Task: estimate the DFT (r2SCAN) result for Ni5CuZn6 (Cmmm) (remark: elastically unstable).
Answer: C44 110 GPa, C55 111 GPa and C66 -12.9 GPa

Q: What does DFT (r2SCAN) give for La2Pd3PtSn2 (P3m1)?
A: The C11 is 165 GPa, the C12 is 88.3 GPa, the C13 is 65.3 GPa, the C33 is 99.4 GPa, the C44 is 32.6 GPa and the C14 is -0.6 GPa.

Q: What does DFT (r2SCAN) give for Ca2Pd6P (C2/m)?
A: The C46 is -4.2 GPa.

Q: What does r2SCAN+rVV10 give for C14H14Mn2N2O16P2 (P-1)?
A: The C11 is 60.4 GPa, the C12 is 30.0 GPa, the C13 is 36.6 GPa, the C22 is 61.0 GPa, the C23 is 19.7 GPa and the C33 is 74.8 GPa.

Q: What does DFT (r2SCAN) give for barium oxalate (P-1)?
A: The C11 is 65.6 GPa, the C12 is 45.6 GPa, the C13 is 36.0 GPa, the C22 is 93.0 GPa, the C23 is 56.1 GPa and the C33 is 55.2 GPa.

Task: estimate the r2SCAN+rVV10 result for C8H10N2OS (P-1).
Answer: C11 22.8 GPa, C12 11.9 GPa, C13 16.5 GPa, C22 30.0 GPa, C23 12.0 GPa and C33 21.2 GPa

Task: estimate the DFT (r2SCAN) result for Al5Ge (Cmmm).
Answer: C11 108 GPa, C12 75.0 GPa, C13 73.2 GPa, C22 108 GPa, C23 73.2 GPa and C33 106 GPa

Q: What does DFT (r2SCAN) give for SrAg2SiSeS3 (P1)?
A: The C11 is 74.2 GPa, the C12 is 44.1 GPa, the C13 is 30.7 GPa, the C22 is 94.1 GPa, the C23 is 35.5 GPa and the C33 is 62.6 GPa.